compound & case & method & remark & energy of the heaped or upright form less the flat-lying form [eV] \\
\hline
adsorbed copper cluster of 2 atoms on clean RuO2(110) & unreacted with the surface & RPBE & the same calculation in r2SCAN+rVV10 missed its lab check; the slab's magnetism may be an artefact & 1.62 \\
a 4-atom Cu cluster on α-cristobalite SiO2(101) with 4.9 NH2 per nm² & unreacted with the surface & HSE06+D3(BJ)//r²SCAN+rVV10 & the same calculation in r2SCAN+rVV10 missed its lab check; may include a change of the surface itself; the surface is metastable, as it has a lower form; the flat form isn't level & 0.06 \\
cluster of 5 Au atoms on Mo(110) & unreacted with the surface & r²SCAN+rVV10 & this method missed its lab check & 0.91 \\
3-atom Al cluster on Ru(0001), with a full layer of H in fcc hollows & unreacted with the surface & RPBE & the same calculation in r2SCAN+rVV10 missed its lab check; rests on an intact structure that is metastable against reacting with the surface; the heaped form may be barely stable, or a saddle & 0.85 \\
cluster of 6 W atoms on Ir(111) & unreacted with the surface & RPBE & the same calculation in r2SCAN+rVV10 missed its lab check; a larger cell may hold a lower, longer shape & 0.55 \\
3-atom Co cluster on a single sheet of h-BN & unreacted with the surface & r²SCAN+rVV10 & this method missed its lab check & -0.28 \\
a 6-atom Rh cluster on bare MgO(100) & unreacted with the surface & HSE06+D3(BJ)//r²SCAN+rVV10 & the same calculation in r2SCAN+rVV10 missed its lab check; the program warned about an electronic state & -1.53 \\
supported Pd_4 cluster on bare α-Al2O3(0001) & unreacted with the surface & r²SCAN+rVV10 & this method missed its lab check; the flat form isn't level & 0.28 \\
Cu_n cluster (n = 6) on Si0.5Ge0.5(100)-(2×1) precovered with one H per dimerized surface atom & unreacted with the surface & rev-vdW-DF2 & the same calculation in r2SCAN+rVV10 missed its lab check; a larger cell may hold a lower, longer shape; rests on an intact structure that is metastable against reacting with the surface; the flat form isn't level & -0.24 \\
adsorbed manganese cluster of 4 atoms on clean AlN(10-10) & unreacted with the surface & PBEsol & the same calculation in r2SCAN+rVV10 missed its lab check; its magnetic state differs between methods; the flat form isn't level & 0.77 \\
3-atom W cluster on TiN(111), with a full layer of O in the places of the next N, and H on one O in three & unreacted with the surface & RPBE & the same calculation in r2SCAN+rVV10 missed its lab check; rests on an intact structure that is metastable against reacting with the surface; an idealized termination; the flat form isn't level & 0.03 \\
a 5-atom Ni cluster on θ-TaN(0001), with a full layer of NH in the places of the next N & unreacted with the surface & RPBE & the same calculation in r2SCAN+rVV10 missed its lab check; a lower flat form between the capping groups may have been missed; a much lower form may have been missed; rests on an intact structure that is metastable against reacting with the surface; the flat form may be barely stable, or a saddle; an idealized termination & -1.17 \\